{"formula": "half-monolayer (2×1) phase of O in triply coordinated sites on Mo(110)", "case": "surface Mo atom (bonded to O and 10 Mo, and to O of the adsorbate; 1.0 Å below the adsorbate-free surface's top heavy atom) beside intact adsorbed benzaldehyde, surface concentration Γ = 0.89 nm⁻²", "xc": "r2SCAN+rVV10", "bond length Mo-O [Å]": 2.07, "shortest bond length Mo-Mo [Å]": 2.59, "longest bond length Mo-Mo [Å]": 3.22, "bond length Mo-O (to the adsorbate) [Å]": 2.10}
{"formula": "(101) face of alpha-cristobalite SiO2 carrying 4.9 hydroxyls per square nanometre as single silanols", "case": "Mo atom (in Cl3HMoO; bonded to O and 3 Cl, and to O of the surface) of the adsorbed product of the step O-MoCl4* + H2O → O-MoCl3(OH)* + HCl (earlier: MoCl5 binds at O-H and loses Cl as HCl), surface concentration Γ = 0.61 nm⁻²", "xc": "r2SCAN+rVV10", "remark": "the product may have lower forms", "bond length Mo-O [Å]": 1.86, "shortest bond length Mo-Cl [Å]": 2.26, "longest bond length Mo-Cl [Å]": 2.42, "bond length Mo-O (to the surface) [Å]": 1.80, "height above the adsorbate-free surface's top heavy atom [Å]": 1.4}
{"formula": "hydroxylated α-Al2O3(0001) termination with 15.3 μ-OH/nm²", "case": "Mo atom (in Cl3MoO; bonded to O and 3 Cl, and to 3 O of the surface) of the adsorbed product of the step O-H* + MoOCl4 → O-MoOCl3* + HCl, surface concentration Γ = 0.73 nm⁻²", "xc": "r2SCAN+rVV10", "remark": "the product may have lower forms", "bond length Mo-O [Å]": 1.67, "shortest bond length Mo-Cl [Å]": 2.41, "longest bond length Mo-Cl [Å]": 2.45, "shortest bond length Mo-O (to the surface) [Å]": 1.88, "longest bond length Mo-O (to the surface) [Å]": 2.32, "height above the adsorbate-free surface's top heavy atom [Å]": 1.6}
{"formula": "adsorbate-free Al (111) facet", "case": "Mo atom (in Cl3MoO; bonded to O and 3 Cl, and to 3 Al of the surface) of the adsorbed product of the step MoOCl4 → MoOCl3* + Cl*, surface concentration Γ = 0.91 nm⁻²", "xc": "r2SCAN+rVV10", "remark": "the product may have lower forms", "bond length Mo-O [Å]": 1.67, "shortest bond length Mo-Cl [Å]": 2.47, "longest bond length Mo-Cl [Å]": 2.53, "shortest bond length Mo-Al (to the surface) [Å]": 2.60, "longest bond length Mo-Al (to the surface) [Å]": 2.98, "height above the adsorbate-free surface's top heavy atom [Å]": 2.3}
{"formula": "clean (010) face of orthorhombic NiSi (Pnma, shortest axis b)", "case": "Mo atom (in Cl3MoO; bonded to O and 3 Cl, and to Si of the surface) of reacted MoOCl4 (split into Cl3MoO (on Ni and Si) and Cl (on Si)), surface concentration Γ = 0.89 nm⁻²", "xc": "r2SCAN+rVV10", "remark": "the thin slab distorts; the surface is metastable, as it has a lower form; other products may be lower", "bond length Mo-O [Å]": 1.88, "shortest bond length Mo-Cl [Å]": 2.25, "longest bond length Mo-Cl [Å]": 2.44, "bond length Mo-Si (to the surface) [Å]": 2.43, "height above the adsorbate-free surface's top heavy atom [Å]": 2.0}